- MoRh3Zn2 in P4/mmm: DFT-LDA density of states N(E) averaged over approximately EF ± 0.2 eV 0.627 states/eV per atom
- LiCu₂Ge in Fm3̄m: r2SCAN+rVV10 density of states N(E) averaged over approximately EF ± 0.2 eV 0.223 states/eV per atom, average Fermi velocity 11.10 10⁵ m/s, direction-averaged Drude plasma frequency 7.736 eV, directionally averaged resistivity–mean free path product 9.336 10⁻¹⁶ Ω m²
- Pd₃Ag₃Sn₂ in P6̄m2: hybrid DFT (HSE06) density of states N(E) averaged over approximately EF ± 0.2 eV 0.289 states/eV per atom
- Hf5C in R-3m: HISS density of states N(E) averaged over approximately EF ± 0.2 eV 0.713 states/eV per atom
- MgRhCuSn in F4̄3m: r2SCAN+rVV10 density of states N(E) averaged over approximately EF ± 0.2 eV 0.380 states/eV per atom, average Fermi velocity 8.487 10⁵ m/s, direction-averaged Drude plasma frequency 6.885 eV, directionally averaged resistivity–mean free path product 9.034 10⁻¹⁶ Ω m²
- Nb2Ta in C2/m, +1.5% uniaxial strain along [100], other dimensions held: r2SCAN+SOC density of states N(E) averaged over approximately EF ± 0.2 eV 1.415 states/eV per atom, average Fermi velocity 4.604 10⁵ m/s, strain energy 3.106 meV atom⁻¹, axial stress under uniaxial loading (tensile positive) 3.553 GPa
- WPtCu in P4/nmm, (110) plane strained biaxially by +2%: r2SCAN-L density of states N(E) averaged over approximately EF ± 0.2 eV 0.486 states/eV per atom, strain energy 7.227 meV atom⁻¹, average in-plane stress (tensile positive) 3.811 GPa
- Ba₂TiS₂Te₂ in I4/mmm, lattice fixed to that of Ba₂ZrS₂Te₂: DFT (r2SCAN) density of states N(E) averaged over approximately EF ± 0.2 eV 0.187 states/eV per atom
- IrPdIn in C2/m: hybrid DFT (HSE06) density of states N(E) averaged over approximately EF ± 0.2 eV 0.442 states/eV per atom
- Nb₃TiMo₄ in P4/mmm: DFT (PBEsol) density of states N(E) averaged over approximately EF ± 0.2 eV 0.896 states/eV per atom
- ordered AgIn₁.₅Al₁.₅ in R32: OFR2 (remark: doubtful) density of states N(E) averaged over approximately EF ± 0.2 eV 0.385 states/eV per atom
- Ga2NAs in P3m1, +1% biaxial strain in the (0001) plane: DFT (PBEsol) density of states N(E) averaged over approximately EF ± 0.2 eV 0.137 states/eV per atom, direction-averaged Drude plasma frequency 2.502 eV, basal-plane Drude plasma energy ħω_p 2.768 eV, free-carrier plasma energy in the c direction 1.861 eV, directionally averaged resistivity–mean free path product 44.50 10⁻¹⁶ Ω m², ab-plane ρ × λ 36.19 10⁻¹⁶ Ω m²